Relaxed structures from a DFT study of Ti at the Σ3 (112)[1-10] symmetric tilt grain boundary (coherent twin) in bcc W

They can include metastable forms and reference structures, such as a clean host or a free molecule. Learned potentials proposed many of the starting structures, and made any amorphous part.

A bicrystal and its third vector (TiW119), relaxed in r2SCAN:
120
Lattice="8.9633 0 0 4.4816 8.2333 0.0002 0 0.0008 26.071" pbc="T T T"
W 4.484 0.485 0
W 8.965 0.484 0
W 4.484 3.229 0
W 8.965 3.229 0
W 4.484 5.973 0
W 8.965 5.974 0
W 2.243 2.292 1.371
W 6.724 2.292 1.371
W 6.724 5.036 1.371
W 11.206 5.036 1.371
W 6.724 7.781 1.371
W 11.206 7.781 1.371
W 4.484 1.382 2.633
W 8.965 1.382 2.634
W 4.484 4.127 2.633
W 8.965 4.127 2.633
W 4.484 6.871 2.633
W 8.965 6.871 2.632
W 2.243 0.451 3.932
W 6.724 0.451 3.932
W 2.243 3.195 3.933
W 6.724 3.195 3.933
W 6.724 5.939 3.932
W 11.206 5.94 3.932
W 4.484 2.284 5.22
W 8.965 2.282 5.22
W 4.484 5.028 5.22
W 8.965 5.028 5.219
W 4.484 7.771 5.221
W 8.965 7.772 5.22
W 2.242 1.372 6.519
W 6.725 1.372 6.519
W 2.242 4.116 6.517
W 6.725 4.116 6.517
W 6.723 6.862 6.517
W 11.207 6.862 6.517
W 4.484 0.46 7.814
W 8.965 0.463 7.819
W 4.484 3.204 7.817
W 8.965 3.206 7.814
W 4.484 5.948 7.817
W 8.965 5.949 7.815
W 2.246 2.292 9.101
W 6.722 2.292 9.101
W 6.726 5.039 9.099
W 11.204 5.039 9.099
W 6.726 7.78 9.103
W 11.205 7.78 9.103
W 4.484 1.355 10.401
W 8.965 1.359 10.4
W 4.484 4.101 10.407
W 8.965 4.097 10.405
W 4.484 6.844 10.4
W 8.965 6.85 10.399
W 2.237 0.451 11.668
W 6.731 0.451 11.668
W 2.25 3.197 11.662
W 6.717 3.197 11.662
W 6.727 5.938 11.663
W 11.204 5.938 11.663
Ti 8.965 2.246 13.035
W 4.484 2.25 13.035
W 4.484 5.013 13.035
W 8.965 5.012 13.035
W 4.484 7.723 13.035
W 8.965 7.743 13.035
W 2.237 0.453 14.402
W 6.731 0.453 14.402
W 2.25 3.198 14.408
W 6.717 3.198 14.408
W 6.726 5.939 14.407
W 11.204 5.939 14.407
W 4.484 1.357 15.669
W 8.965 1.36 15.671
W 4.484 4.102 15.663
W 8.965 4.098 15.665
W 4.484 6.845 15.671
W 8.965 6.851 15.672
W 2.246 2.293 16.969
W 6.722 2.293 16.969
W 6.726 5.04 16.971
W 11.204 5.04 16.971
W 6.726 7.781 16.967
W 11.205 7.781 16.967
W 4.484 0.461 18.256
W 8.965 0.464 18.251
W 4.484 3.206 18.253
W 8.965 3.207 18.256
W 4.484 5.949 18.253
W 8.965 5.95 18.255
W 2.242 1.373 19.552
W 6.725 1.373 19.552
W 2.242 4.117 19.553
W 6.725 4.117 19.553
W 6.723 6.863 19.553
W 11.207 6.863 19.553
W 4.484 2.285 20.85
W 4.484 5.029 20.85
W 4.484 7.773 20.85
W 8.965 2.283 20.85
W 8.965 5.029 20.851
W 8.965 7.774 20.85
W 2.243 0.452 22.138
W 6.724 0.452 22.138
W 2.243 3.197 22.138
W 6.724 3.197 22.138
W 6.724 5.941 22.138
W 11.206 5.941 22.138
W 4.484 1.384 23.437
W 8.965 1.384 23.436
W 4.484 4.128 23.437
W 8.965 4.128 23.437
W 4.484 6.873 23.437
W 8.965 6.872 23.438
W 2.243 2.293 24.699
W 6.724 2.293 24.699
W 6.724 5.038 24.699
W 11.206 5.038 24.699
W 6.724 7.783 24.699
W 11.206 7.783 24.699

A bicrystal and its third vector (TiW59), relaxed in r2SCAN:
60
Lattice="4.4816 2.7444 0 -4.4816 5.4888 0.0001 -0.0001 0.0006 26.0561" pbc="T T T"
W -0.002 0.482 0
W -0.002 3.226 0
W -0.002 5.971 0
W 2.239 2.293 1.371
W -2.243 5.037 1.371
W 2.238 5.037 1.371
W -0.001 1.384 2.634
W -0.001 4.128 2.634
W -0.001 6.873 2.634
W -2.241 3.198 3.931
W 2.241 3.198 3.931
W -2.241 5.942 3.931
W 0.001 2.285 5.22
W 0 5.03 5.219
W 0.001 7.775 5.218
W 2.242 1.376 6.515
W -2.24 4.121 6.514
W 2.243 4.12 6.514
W 0.002 0.463 7.816
W 0.002 3.208 7.811
W 0.005 5.952 7.812
W 2.243 2.293 9.096
W -2.235 5.042 9.097
W 2.243 5.041 9.093
W -0.001 1.358 10.395
W 0.003 4.099 10.398
W 0.01 6.845 10.395
W -2.236 3.201 11.657
W 2.256 3.201 11.662
W -2.244 5.941 11.663
Ti 0.002 2.252 13.028
W 0.01 5.021 13.028
W 0.004 7.72 13.028
W -2.236 3.201 14.4
W 2.256 3.201 14.394
W -2.244 5.941 14.393
W -0.001 1.357 15.662
W 0.003 4.099 15.659
W 0.01 6.845 15.662
W 2.243 2.293 16.96
W -2.235 5.042 16.959
W 2.243 5.04 16.963
W 0.002 0.463 18.241
W 0.002 3.208 18.246
W 0.005 5.952 18.245
W 2.242 1.375 19.541
W -2.24 4.12 19.542
W 2.243 4.119 19.542
W 0.001 2.285 20.837
W 0 5.03 20.838
W 0.001 7.775 20.838
W -2.241 3.197 22.126
W 2.241 3.197 22.125
W -2.241 5.942 22.125
W -0.001 1.384 23.423
W -0.001 4.128 23.423
W -0.001 6.873 23.423
W 2.239 2.292 24.685
W -2.243 5.036 24.685
W 2.238 5.037 24.685
